DFT results

| Formula | Space group | Case | Theory | Remark | Result |
|---|---|---|---|---|---|
| Sr3La4O9 | R3 | neutral vacant O site (Vac_O) (site 2 of 3), 32-atom supercell, referenced to the pure elements | MACE-MPA-0 (machine-learned potential) | - | ΔEf 5.49 eV |
| SrInClBr2 | P21/m | (010) surface, 7.1 Å film | r2SCAN+SOC | - | conduction band minimum below the vacuum level 1.90 eV |
| AgAl | Fd-3m | Ge-for-Al substitution (Ge_Al), 1/16 substitution | r2SCAN | - | N(E) within ~0.4 eV of EF 0.320 states/eV per atom |
| HfPd | Cmcm | Pt-for-Pd substitution (Pt_Pd), 1/12 substitution | AM05 | doubtful: it includes the strain energy of another functional's geometry | energy of substitution -0.94 eV |
| MnPSe4 | C2/m | - | rVV10 | without LO-TO splitting | highest Γ-point phonon frequency 337 cm-1 |
| (1 1 0)-oriented PdAu2Sn4 surface | C2/m | 11.7 Å thin film | BEEF-vdW | - | calculated VBM–CBM gap 0.00 eV |
| Sr3PtIn3Sn2 | P31m | - | HSE06 | - | N(E) within ~0.4 eV of EF 0.341 states/eV per atom |
| Nb7Mo5 | Cmmm | neutral Mo vacancy (next to 8 Nb), 24-atom cell | r2SCAN | - | N(E) within ~0.4 eV of EF 0.846 states/eV per atom |